Task: estimate the LC-ωPBE-D3(BJ)/SMD//B3LYP-D4 result for Si–N bond scission by aqueous HF/H$_{3}$PO$_{4}$ in the SiN_x model cluster Si(NHSiH$_{3}$)$_{2}$F-NHSiH$_{3}$ (reactants plus 3 explicit H2O, preformed etchant complex conc. 1 M, associative mechanism) (remark: this method missed its lab check).
Answer: ΔG$_{IM4}$ relative to the sum of the isolated reactants (adduct, T = 25 °C) -6.5 kJ/mol and Gibbs free energy of the fifth intermediate (adduct) relative to the separated reactants at 25 °C -53.9 kJ/mol